transition-state theory on HSE06-D3(BJ)//r2SCAN+rVV10 run on a-SiO2 with an OH site density of 4.1 sites/nm², WCl5 adsorbed on a full inhibitor layer of acetic acid (bound by AcOH + OH* → C2H3O2* + H2O; 3.4 per nm²), less one molecule per cell,, 1.45 nm² periodic slab, gas held at 10 Pa (remark: not checked against measurements; one patch of a glass that a learned potential made; the slab has a lower form; with estimated vibrations) finished: log10 of the equilibrium fractional coverage by the intact molecule, ignoring reactions (400 °C) = -4.4
rev-vdW-DF2 run on SiClCH3 on the (111) surface of nickel finished: shortest bond from adsorbate Si to surface Ni = 2.19 Å, shortest bond from adsorbate Cl to surface Ni = 2.42 Å, C-H bond length within the adsorbate = 1.10 Å, C-Si bond length within the adsorbate = 1.87 Å, Si-Cl bond length within the adsorbate = 2.22 Å
LAK on r2SCAN geometries run on amorphous gallium-zinc oxide (1:2 Ga:Zn), Ga atom (bonded to 4 O; 3.02 Å from the defect) at interstitial H (charge -1; as a hydroxyl; nearest metals Zn at 2.4 Å, Ga at 2.4 Å, Zn at 2.4 Å, Zn at 2.7 Å and Zn at 2.7 Å) (remark: such values missed their lab check; a learned potential made the glass; metals trap two of the electrons, and in HSE06 such forms are almost never as stable as charge +1) finished: quadrupole coupling C_Q of ⁷¹Ga = -18.0 MHz
B2GP-PLYP-D3(BJ)//ωB97X-D3(BJ) run on process e⁻ + AgCl(CO) → AgCl⁻ + CO (DEA, gas phase) (remark: not checked against measurements) finished: thermochemical threshold energy at 0 K = -0.35 eV
RPBE run on single ruthenium adatom on the (111) surface of copper with quarter-monolayer nitrogen coverage (remark: not checked against measurements; the adatom is metastable, as it's lower once it enters or rearranges the surface; it may sink or react before it hops; the added element's arrangement is assumed) finished: hopping diffusion barrier in the easiest direction = 2.176 eV
r2SCAN+rVV10 run on a single Mn adatom on W(110) finished: distance to the nearest W atom (at the easiest hop's saddle) = 2.58 Å, height above the clean surface's outermost atom (at the easiest hop's saddle) = 2.15 Å, Bader charge (at the easiest hop's saddle) = 0.33 e, magnitude of its Hirshfeld spin moment (at the easiest hop's saddle) = 4.37 μB
r2SCAN+rVV10 run on crystalline In2O3 [Ia-3], etch reaction 1/2 In2O3(s) + 3 HCl(g) + TMEDA(g) → InCl3(TMEDA)(g) + 1.5 H2O(g) (TMEDA = tetramethylethylenediamine) (remark: the last uptake includes an O atom's return to its site) finished: overall reaction energy per atom removed = -2.09 eV
r²SCAN run on Au [Fm-3m], unsupported (111) film with a thickness of 1.43 nm, made, thickness 6 ML, temperature 300 K, current direction [10-1] (remark: not checked against measurements) finished: ballistic conductance per width (Fermi level shifted by -0.2 eV) = 16.5 G₀/nm, ballistic conductance per width (Fermi level shifted by -0.1 eV) = 16.8 G₀/nm, ballistic conductance per width (Fermi level shifted by +0.1 eV) = 16.9 G₀/nm, ballistic conductance per width (Fermi level shifted by +0.2 eV) = 17.1 G₀/nm
CCSD(T)//ωB97X-D3(BJ) run on Cl⁻ + TiClI⁺ ion-pair channel of gas-phase TiCl2I under electron impact (remark: not checked against measurements) finished: thermochemical threshold energy at 0 K = 8.91 eV
HSE06 on r2SCAN geometries run on Ia-3 phase of In2O3 in which titanium substitutes for 6.25% of the indium atoms (1.9×10²¹ dopants per cm³), uncharged dopants in a regular array, each next to 6 oxygen atoms, r2SCAN lattice as before doping, point symmetry 2 at the dopant, SOC ignored (remark: not checked against measurements; another form is close in energy, and other methods may prefer it) finished: band velocity relative to the undoped band's (corrected for the array's band folding, at the Fermi surface) = 0.86, spectral weight kept by the unfolded band (at the Fermi surface) = 80 %, share of the band on Ti (at the Fermi surface) = 11 %, share of the band on the replaced atom before doping (at the Fermi surface) = 3.2 %
scalar-relativistic Hartree-Fock run on isolated He⁰–Be⁰ atom pair, lowest electronic state found, relative to the separated-atom limit (remark: not checked against measurements) finished: interaction energy (0.05 Å apart) = 1802.0 eV, interaction energy (0.07 Å apart) = 1173.9 eV, interaction energy (0.1 Å apart) = 724.7 eV, interaction energy (0.125 Å apart) = 528.4 eV, interaction energy (0.15 Å apart) = 405.2 eV, interaction energy (0.2 Å apart) = 262.0 eV
scalar-relativistic CCSD(T) run on isolated Ga⁰–Ta⁰ atom pair, lowest state found, impact parameter b = 0, vs. Ecm (remark: not checked against measurements; lacks spin-orbit coupling, which matters here) finished: distance of closest approach (at 30 eV) = 1.388 Å, distance of closest approach (at 100 eV) = 1.113 Å